Computed values

Task: estimate the r2SCAN+rVV10 result for Pd2Se3 (Cmcm).
Answer: rms displacement along one axis at 0 K (Pd) 0.040 Å and rms displacement along one axis at 0 K (Se) 0.044 Å

Q: What does r²SCAN give for NaHSeO4 (P21/c)?
A: The highest mode slope is -37.6 cm-1/GPa, the highest mode Gruneisen parameter is -0.34, the least Gruneisen parameter of modes from 50 cm-1 is -0.39 and the bulk modulus is 28 GPa.

Task: estimate the HSE06+SOC result for n-type carriers in Ba4SrAu2O8 (I4/mmm).
Answer: highest power factor over relaxation time (300 K) 4.9 ×10¹⁰ W/(m K² s), highest power factor over relaxation time (600 K) 14 ×10¹⁰ W/(m K² s) and highest power factor over relaxation time (900 K) 24 ×10¹⁰ W/(m K² s)

Task: estimate the PBEsol+SOC result for PtSnSi (R-3m).
Answer: superconducting gap 0.32 meV, gap spread 19 %, London penetration depth 39 nm, coherence length 360 nm, Sommerfeld coefficient with phonon enhancement 4.5 mJ/(K² mol of formula units) and states of both spins at Fermi level 0.38 per eV per atom

Q: What does r2SCAN+SOC give for electrons in Ca2Ta2O7 (Fd-3m)?
A: The highest power factor over relaxation time (with a coefficient of at least 100 microvolt per K, 300 K) is 12 ×10¹⁰ W/(m K² s).

Q: What does r²SCAN give for K3BeF5 (I4/mcm)?
A: The electron Frohlich coupling is 5.13, the electron polaron binding is 215 meV, the electron polaron mass is 2.3 m_e and the mean longitudinal polar phonon is 39 meV.

Q: What does r²SCAN give for Cu2Al2SeS3 (C2) (300 K)?
A: The cubic forces at classical thermal displacements percent of harmonic is 19, the four phonon percent of heat carrying phonons scattering is 12 and the tunnelling percent of conductivity is 2.

Task: estimate the r2SCAN+U result for MgFeAlO4 (P4122) (at 300 K).
Answer: median free path (heat carriers) 160 nm, median speed (heat carriers) 5.1 km/s and median lifetime (heat carriers) 23 ps

Q: What does r2SCAN+U and PBEsol+U give for Co2Mn3O8 (Pmn21)?
A: The static dielectric constant is 14.9.

Q: What does r²SCAN give for HgAs2O6 (P-31m) (300 K)?
A: The cubic forces at classical thermal displacements percent of harmonic is 11, the four phonon percent of heat carrying phonons scattering is 7 and the tunnelling percent of conductivity is 4.

Task: estimate the r²SCAN result for BaAl2GeS6 (P1) (300 K).
Answer: lattice thermal conductivity 1.0 W/(m K), isotopically pure lattice thermal conductivity 1.0 W/(m K), lattice thermal conductivity in 100 nm grains 0.84 W/(m K), lattice thermal diffusivity 0.67 mm²/s, isochoric heat capacity 1.53 MJ/(m³ K) and heat capacity weighted anharmonic linewidth percent of frequency 2.6

Task: estimate the r2SCAN+U and HSE06 result for CaLaCrTiO6 (Pc) (remark: signs depend on the cell's orientation).
Answer: piezoelectric strain coefficient (d31) -0.7 pC/N, piezoelectric strain coefficient (d32) 0.6 pC/N, piezoelectric strain coefficient (d33) 0.4 pC/N and piezoelectric strain coefficient (d35) 0.0 pC/N

Task: estimate the r2SCAN+SOC result for electrons in CdSiSb2 (I-42d) (remark: The undoped crystal's own electrons and holes change the coefficient by 10 μV/K or more up to 10¹⁸ per cm³ at 900 K, and the second set's often at heavier doping and lower temperature too. Those values hang on the gap, and on giving electrons and holes the same relaxation time. r2SCAN usually makes a gap too narrow. HSE06 gives these bands a gap of 0.84 eV).
Answer: Seebeck coefficient at 900 K (doping 1e+18 per cm³) -376 μV/K, Seebeck coefficient at 900 K (doping 1e+19 per cm³) -373 μV/K, Seebeck coefficient at 900 K (doping 1e+20 per cm³) -225 μV/K and Seebeck coefficient at 900 K (doping 1e+21 per cm³) -99 μV/K

Task: estimate the r²SCAN result for Ba3Te2O9 (P63/mmc) (300 K).
Answer: cubic forces at classical thermal displacements percent of harmonic 14, four phonon percent of heat carrying phonons scattering 10 and tunnelling percent of conductivity 13

Task: estimate the r²SCAN result for Zr2Ag (I4/mmm).
Answer: phonon energy below which half of the resistivity at 77 K lies 9.5 meV

Q: What does r²SCAN give for CaPd4Si2 (P42/mnm)?
A: The superconducting gap is 0.038 meV, the London penetration depth is 51 nm, the coherence length is 2000 nm, the Sommerfeld coefficient with phonon enhancement is 12 mJ/(K² mol of formula units), the states of both spins at Fermi level is 0.52 per eV per atom and the plasma energy is 4.6 eV.